{"compound": "(10-10)-oriented BaCa3Pd surface", "space_group": "#194", "system": "7.0 Å thick layer", "method": "optB88-vdW", "remark": "doubtful", "density of states within about 0.2 eV of the Fermi energy [states/eV per atom]": 0.691}
{"compound": "(110)-oriented Ti2In3 surface", "space_group": "#83", "system": "9.5 Å thick layer", "method": "LDA", "density of states within about 0.2 eV of the Fermi energy [states/eV per atom]": 1.026}
{"compound": "(100)-oriented CaAuIn surface", "space_group": "#62", "system": "10.9 Å thick layer", "method": "v2-sregTM", "density of states within about 0.2 eV of the Fermi energy [states/eV per atom]": 0.515}
{"compound": "MgSc3In2", "system": "(110) thin film, thickness ≈ 8 Å, Al substituted for the outermost In", "method": "LDA", "density of states within about 0.2 eV of the Fermi energy [states/eV per atom]": 1.327}